Relaxed structures from a DFT study of interstitial O near the interface of amorphous HfO2 on amorphous InGaZnO4

They can include metastable forms and reference structures, such as a clean host or a free molecule. Learned potentials proposed many of the starting structures, and made any amorphous part.

A periodic cell (Ga40Hf80In40O321Zn40, charge -1, net moment 1 μB), relaxed in HSE06:
521
Lattice="11 11 0 -11 11 0 0 0 26.3517" pbc="T T T"
O 6.055 8.417 0.1
O -4.951 8.454 0.11
O -3.08 12.082 0.058
O 7.917 12.094 0.051
In 1.719 9.326 0.236
O 4.37 5.715 0.338
In -9.301 9.374 0.261
O 4.341 16.776 0.428
O -5.837 11.148 0.499
O 5.198 11.096 0.469
O 3.436 8.284 0.61
Ga 0.849 4.301 0.733
O -7.582 8.333 0.663
Ga 0.858 15.339 0.723
In -1.392 2.074 0.94
O -0.612 5.575 0.856
In -1.407 13.123 0.925
O -0.594 16.631 0.894
Zn 5.219 13.03 1.008
O 0.234 7.929 1.143
Zn -5.801 13.075 1.051
O 0.179 19.008 1.13
O -3.321 9.8 1.517
O 7.671 9.807 1.497
O -3.826 5.422 1.648
Zn -4.047 7.483 1.573
Zn 6.958 7.468 1.573
O -3.787 16.431 1.614
In -6.165 9.6 1.812
In 4.854 9.566 1.796
In -1.289 9.511 1.874
O -10.262 10.327 1.896
O 0.75 10.265 1.862
In 1.883 12.016 1.931
In -1.308 20.511 1.894
O 0.663 2.782 1.96
O 1.845 5.311 2.017
In 3.627 6.601 2.044
In -9.087 12.076 1.986
O 0.764 13.823 1.98
O 1.839 16.367 1.992
Zn -3.725 11.616 2.051
Zn 7.259 11.593 2.097
Ga -2.007 5.502 2.179
O 3.639 13.131 2.22
Ga -2.007 16.511 2.249
In 3.611 17.633 2.195
O -2.231 7.428 2.285
O -7.353 13.229 2.314
O -2.238 18.453 2.307
O -4.381 13.431 2.377
O 6.577 13.405 2.4
Ga 0.687 6.745 2.504
Ga 0.63 17.773 2.455
O -1.808 3.672 2.616
O -1.745 14.658 2.61
O -1.731 11.874 2.676
O 9.219 11.894 2.716
O -5.668 7.765 2.762
O 5.297 7.751 2.751
O 3.214 10.421 2.798
O -7.785 10.485 2.854
Zn 2.973 14.782 2.891
Zn -4.716 15.236 2.907
Zn 6.191 15.222 2.873
Zn 3.123 3.9 3.089
O 2.056 7.776 3.139
O 1.968 18.846 3.088
O 4.643 5.11 3.361
O 5.859 10.802 3.413
O -5.143 10.855 3.377
O 4.513 15.909 3.455
O -0.536 5.909 3.625
Ga -9.346 9.633 3.576
Ga 1.684 9.577 3.586
O -0.532 16.923 3.63
Zn 4.247 11.899 3.713
In 0.04 3.8 3.758
Zn -6.728 11.953 3.793
In 0.115 14.852 3.784
O -0.71 9.237 3.922
Zn -2.8 13.426 3.852
Zn 8.138 13.436 3.862
O -0.802 20.272 3.952
O 1.241 11.537 4.107
O -9.815 11.606 4.134
O -3.287 16.828 4.38
O -3.376 5.938 4.511
In -1.924 7.559 4.5
In -1.993 18.572 4.525
O 1.916 3.903 4.604
In 5.612 6.866 4.602
In -0.788 11.321 4.592
In 10.15 11.325 4.632
O 2.009 14.985 4.576
In -5.251 7.162 4.721
Ga -4.168 10.345 4.82
O -3.749 8.605 4.926
Ga 6.769 10.224 4.887
O 3.633 17.834 4.926
O 7.105 8.459 4.962
O -4.127 14.232 5.054
O 6.761 14.201 5.076
O -0.896 2.635 5.177
O -2.796 11.585 5.223
O -0.755 13.614 5.175
O 3.552 6.539 5.3
O 8.13 11.514 5.278
O -8.962 9.416 5.423
O 2.091 9.364 5.435
O 3.731 12.613 5.416
O -7.251 12.671 5.487
In 3.614 15.843 5.548
Ga -3.803 4.777 5.874
Ga -3.596 15.768 5.87
In 3.078 4.682 6.054
In 2.02 11.532 6.118
In -9.004 11.601 6.117
Zn 5.413 13.08 6.085
Ga 2.977 19.01 6.132
Ga 2.921 7.943 6.25
Zn -5.582 13.349 6.179
O -5.404 5.617 6.28
O -5.007 11.02 6.313
O 5.939 10.986 6.369
O -5.027 16.812 6.387
O -1.114 18.46 6.446
O -1.207 7.498 6.479
O -0.037 10.698 6.493
O -0.06 21.709 6.519
O -6.268 8.439 6.71
O 4.624 8.459 6.825
Zn 0.282 8.764 6.812
Zn 0.345 19.767 6.765
Ga -0.466 3.049 6.934
Ga -0.327 14.01 6.929
O -6.103 15.14 7.01
Ga -3.262 11.86 7.056
Ga 7.698 11.883 7.105
O -0.112 4.777 7.431
O -2.816 4.883 7.426
Ga -6.14 10.126 7.439
O 0.139 15.723 7.402
O -2.552 15.802 7.386
O 1.788 18.399 7.37
O 1.665 7.436 7.477
Ga 4.806 10.119 7.541
O 0.918 1.922 7.574
Ga -1.414 6.103 7.607
O 1.02 12.87 7.607
O 3.316 15.488 7.57
Ga -1.172 17.042 7.569
Zn -5.453 6.946 7.729
O -7.887 10.657 7.689
O -1.752 13.099 7.739
O 6.429 13.156 7.732
O -1.872 2.132 7.763
Zn 5.537 7.06 7.788
O 3.074 10.691 7.793
O -4.431 13.102 7.761
O 2.615 4.365 8.029
O -2.521 10.517 8.075
O 8.456 10.561 8.134
Zn 1.773 16.587 8.096
In -0.612 11.369 8.443
Zn 1.365 5.785 8.507
In 10.401 11.394 8.455
O -3.808 7.252 8.7
O 7.172 7.278 8.758
O 0.576 20.514 8.841
In -3.254 3.412 8.922
O 0.525 9.541 8.861
In -3.115 14.351 8.922
Ga -6.542 15.37 8.923
Zn 2.018 2.679 8.993
O -5.274 10.343 9.018
O 5.726 10.373 9.092
O 4.461 6.247 9.224
Zn 2.035 13.175 9.181
In -3.488 9.177 9.278
In 7.561 9.175 9.325
Ga 2.315 9.905 9.342
Ga -8.648 10.014 9.265
Ga 4.186 15.511 9.277
O 4.493 17.432 9.259
O -0.736 17.634 9.319
O -0.771 6.667 9.357
Zn -5.442 12.311 9.445
Zn 5.474 12.357 9.471
O -6.97 13.622 9.453
O 3.919 13.65 9.568
O -4.765 15.415 9.943
O 3.669 8.823 9.977
O -7.409 8.892 10.021
O 6.059 15.467 10.014
Ga -0.17 8.373 10.127
O 2.405 16.364 10.113
Ga -0.102 19.297 10.061
O -8.905 11.456 10.292
O -3.783 12.888 10.33
O 7.134 12.951 10.315
O 2.07 5.689 10.359
O 2.16 11.398 10.352
O -0.899 11.893 10.416
O 10.044 11.912 10.411
In 6.346 6.503 10.543
Ga 3.136 18.123 10.548
O -2.08 3.966 10.608
In -4.71 6.589 10.557
Ga 3.194 7.107 10.579
O -1.803 9.038 10.643
O -1.908 14.912 10.579
O -1.716 19.973 10.627
O 1.367 2.84 10.833
Ga -1.442 5.68 10.805
Ga -1.357 16.653 10.771
O 1.369 13.71 10.963
O 1.368 8.151 11.094
O 6.488 8.742 11.127
O -4.571 8.75 11.097
Ga -6.135 9.819 11.116
Ga 4.921 9.809 11.098
O 1.371 18.86 11.08
O -6.01 11.64 11.28
O 5.037 11.634 11.338
In -2.635 11.615 11.418
In 8.286 11.668 11.385
In -7.677 12.842 11.428
Zn -10.384 11.607 11.534
O -2.876 6.442 11.635
Zn 0.638 11.595 11.593
In 3.386 12.812 11.594
Ga 1.706 15.372 11.634
O -2.81 17.378 11.616
Ga 1.668 4.434 11.681
Zn -4.241 14.283 11.687
Zn 6.75 14.37 11.701
O -6.484 6.715 11.876
O 4.603 6.701 11.863
O 0.015 16.197 11.91
O -0.128 5.151 11.965
O 3.478 3.899 12.09
O 3.494 14.893 12.158
In -1.202 3.249 12.485
In -1.147 14.229 12.469
In -2.447 8.45 12.588
O 0.172 9.975 12.62
In -2.423 19.425 12.55
O 0.294 20.956 12.576
O -6.804 9.398 12.802
O 4.209 9.368 12.767
Ga 4.464 5.167 12.851
O -3.048 13.154 12.917
O 7.91 13.17 12.909
Ga 4.442 16.215 12.902
Ga 1.009 8.37 12.967
O 8.093 10.501 13.028
Ga 1.042 19.326 12.957
O -2.985 10.494 13.067
O -4.816 15.483 13.126
O -0.214 1.599 13.168
O -0.216 12.584 13.225
O 6.168 15.527 13.172
O -8.356 12.068 13.268
O 1.961 6.723 13.436
O -0.644 7.485 13.354
O 2.65 12.009 13.352
O -0.615 18.478 13.356
Zn 5.518 8.21 13.455
Zn -5.491 8.278 13.509
O 2.007 17.713 13.459
O 1.196 3.951 13.588
O 1.197 14.924 13.602
Zn -3.277 5.799 13.739
Zn -3.243 16.766 13.68
O 7.226 7.603 13.83
O -3.798 7.634 13.87
Zn 10.28 10.746 13.943
O -1.649 4.605 14.033
Zn -0.733 10.756 14.03
O -1.597 15.602 13.986
Hf 0.192 5.739 14.125
Zn 3.297 10.308 14.145
Zn -7.767 10.372 14.114
Hf 0.236 16.727 14.12
Hf 1.451 2.142 14.436
Hf 1.441 13.132 14.473
Hf -3.577 11.981 14.65
Hf 7.428 11.979 14.643
O 4.247 5.516 14.672
O 1.835 8.875 14.732
O 4.247 16.525 14.726
O 1.838 19.869 14.747
O -5.332 13.269 15.094
O 5.661 13.268 15.102
Hf 2.97 7.143 15.232
O -6.285 8.215 15.349
O 4.707 8.202 15.304
Hf 2.983 18.162 15.269
O -2.043 10.902 15.437
O 8.982 10.909 15.388
Hf -5.343 15.249 15.392
Hf 5.651 15.247 15.421
O -10.319 11.339 15.496
O 0.675 11.33 15.539
O -3.658 16.19 15.644
O -3.679 5.211 15.707
O -4.916 10.842 15.74
O 6.095 10.838 15.725
O -2.541 13.372 15.728
O 8.446 13.37 15.723
O 1.639 5.679 15.815
O -8.11 13.632 15.835
O 1.652 16.677 15.829
O 0.117 2.814 15.919
O -0.808 6.029 15.92
O 2.893 13.622 15.859
O -0.791 17.023 15.903
O -7.664 10.763 16.033
O 0.125 13.802 15.95
O 3.366 10.729 16.056
Hf -1.822 4.283 16.206
Hf -1.816 15.289 16.183
Hf -6.476 12.268 16.528
Hf 4.525 12.264 16.539
Hf -0.974 1.18 16.563
Hf -0.985 12.18 16.598
Hf 1.322 9.743 16.715
Hf -9.68 9.755 16.702
Hf -5.151 9.045 16.785
Hf 5.828 9.037 16.756
O -3.474 8.058 16.942
O 7.51 8.058 16.928
O 2.407 7.868 17.117
O -0.188 8.275 17.133
O 2.404 18.871 17.14
O -0.191 19.272 17.125
O -5.609 15.306 17.329
Hf 0.6 6.422 17.436
O 5.371 15.295 17.355
Hf 0.599 17.423 17.433
Hf 1.765 3.361 17.461
Hf 1.767 14.362 17.481
O -0.118 4.346 17.651
O -0.117 15.352 17.652
O -0.518 10.614 17.83
O 10.498 10.618 17.797
O -5.894 7.423 17.93
O 5.094 7.421 17.907
O -2.692 15.636 17.947
O -2.694 4.623 17.976
O -5.145 12.484 18.044
O 5.858 12.487 18.048
Hf -1.951 8.768 18.14
Hf -1.954 19.768 18.123
Hf -4.249 6.114 18.162
Hf -4.25 17.122 18.151
O -1.658 1.982 18.288
O -8.728 10.275 18.343
O -1.672 12.981 18.315
O -7.522 13.295 18.251
O 3.472 13.284 18.269
O 2.263 10.279 18.351
O 2.102 5.158 18.538
O -5.895 9.939 18.517
O 5.108 9.936 18.503
O 7.97 10.414 18.55
O 1.041 1.986 18.637
O -3.041 10.406 18.572
O 2.104 16.157 18.551
O 1.031 12.998 18.665
Hf -7.45 8.517 19.017
Hf 3.55 8.515 19.003
Hf -5.776 14.226 19.143
O -2.869 7.196 19.207
Hf 5.22 14.224 19.166
O -2.866 18.2 19.192
Hf -1.166 3.768 19.3
O -0.407 6.151 19.314
Hf -1.165 14.773 19.297
O -0.404 17.152 19.315
Hf 9.686 11.409 19.63
O -5.152 5.3 19.711
O 1.673 7.785 19.678
Hf -4.683 11.265 19.747
Hf 6.321 11.262 19.736
Hf -1.321 11.412 19.656
Hf -8.44 11.853 19.674
Hf 2.562 11.856 19.687
O -5.161 16.308 19.69
O 1.675 18.785 19.691
O -1.008 20.003 19.947
O -1.016 8.987 19.973
O -4.163 13.517 20.177
O 6.845 13.526 20.183
Hf 1.379 5.774 20.357
O -6.442 12.283 20.367
O 4.565 12.287 20.373
Hf 1.381 16.782 20.366
O -2.35 4.775 20.539
O -2.368 15.773 20.514
O 4.266 7.61 20.644
O -7.996 9.938 20.613
O 3.003 9.936 20.608
O -10.46 11.18 20.602
O 0.534 11.18 20.616
O -1.266 2.185 20.728
O 0.424 4.043 20.72
O -6.736 7.61 20.664
O 0.416 15.052 20.726
O -1.28 13.199 20.751
O -6.826 14.837 20.775
O 4.175 14.844 20.802
Hf -1.742 6.684 20.909
O -2.889 11.182 20.93
O 8.114 11.176 20.909
Hf -1.736 17.674 20.896
Hf 0.807 9.132 21.026
Hf 0.802 20.136 21.028
O -5.005 9.932 21.444
O 5.997 9.927 21.427
O -8.723 13.007 21.381
O 2.278 13.014 21.388
Hf 4.675 5.73 21.574
Hf 4.668 16.74 21.6
Hf -3.477 3.58 21.748
O 0.163 7.036 21.734
Hf -3.462 14.56 21.742
O 0.161 18.041 21.736
O -3.064 18.833 21.849
Hf 0.388 2.24 21.872
O -3.073 7.832 21.873
Hf 0.388 13.251 21.877
O 2.549 5.943 21.962
O 2.544 16.943 21.979
Hf 4.194 9.24 22.237
O -4.497 5.238 22.296
Hf -6.811 9.248 22.258
Hf -6.867 13.339 22.308
Hf 4.131 13.348 22.328
O -4.484 16.224 22.265
Hf -3.09 9.781 22.39
Hf 7.908 9.78 22.373
O 2.082 8.698 22.592
O -0.919 9.564 22.574
O 2.08 19.705 22.598
O -0.921 20.559 22.556
O 4.053 11.243 22.835
O -2.044 16.616 22.827
O -2.06 5.627 22.857
O -6.946 11.251 22.852
O -4.825 13.44 22.892
O 6.172 13.453 22.898
O -5.915 7.42 23.095
O 5.09 7.397 23.061
O -2.24 2.869 23.191
O 4.151 4.29 23.185
O -2.254 13.88 23.221
O 4.144 15.299 23.22
Hf 1.532 6.971 23.428
Hf 1.533 17.979 23.438
O 0.606 0.817 23.452
O 0.423 3.394 23.523
O 0.608 11.827 23.456
O 0.417 14.4 23.53
Hf -3.73 17.732 23.541
Hf -3.749 6.743 23.576
O -2.474 11.121 24.019
O 8.516 11.12 23.999
O -3.734 8.785 24.116
O 7.241 8.779 24.093
Hf -1.296 4.413 24.314
O -7.744 13.138 24.296
O 3.251 13.114 24.297
Hf -1.31 15.428 24.329
Hf -0.585 10.418 24.372
Hf 10.403 10.402 24.363
O -7.035 9.306 24.504
O 3.991 9.282 24.469
Hf 7.372 12.979 24.539
O 0.098 6.025 24.574
O -4.866 11.32 24.602
O 6.129 11.337 24.584
Hf -3.649 12.986 24.558
O 0.104 17.03 24.581
O 2.96 6.352 24.658
O 2.953 17.374 24.687
O -5.121 5.89 24.897
O 0.628 8.632 24.891
Hf 4.132 11.249 24.864
Hf -6.862 11.271 24.888
O -5.079 16.873 24.85
O 0.628 19.645 24.898
Hf 1.193 2.049 25.009
Hf 1.204 13.072 25.004
Hf 3.957 4.338 25.143
Hf 3.977 15.394 25.183
O -2.475 17.371 25.21
O -2.499 6.411 25.251
Hf 4.6 7.428 25.252
Hf -6.432 7.463 25.32
O -2.822 3.663 25.47
O -2.803 14.639 25.518
Hf -3.69 10.035 25.79
Hf 7.285 10.035 25.777
O -5.483 14.098 25.764
O 5.51 14.13 25.789
O -0.187 0.756 25.918
O -0.303 3.3 25.921
Hf -0.822 7.266 25.863
O -1.667 9.252 25.901
O -0.181 11.801 25.925
O -0.287 14.342 25.934
Hf -0.832 18.281 25.852
O -1.704 20.239 25.859
O 2.218 3.693 25.998
O 2.238 14.712 25.998
O -8.609 11.421 26.148
O 2.391 11.372 26.119
Zn -4.198 4.794 26.22
Zn -4.207 15.789 26.211
